DFT-PBEsol run on monoclinic Ga3In5Se8 (Pm, #6) finished: average distance from the Se site to its 3 nearest neighbors = 2.618 Å
DFT-r2SCAN run on monoclinic HgCdSn2Se4 (P2/m, #10) finished: average distance from the Se site to its 3 nearest neighbors = 2.902 Å
r2SCAN+D3(BJ) run on monoclinic SnHfSe4 (C2/m, #12) finished: average distance from the Se site to its 3 nearest neighbors = 2.695 Å
r2SCAN+D3(BJ) run on monoclinic Zr2TiHfSe8 (C2, #5) finished: average distance from the Se site to its 3 nearest neighbors = 2.649 Å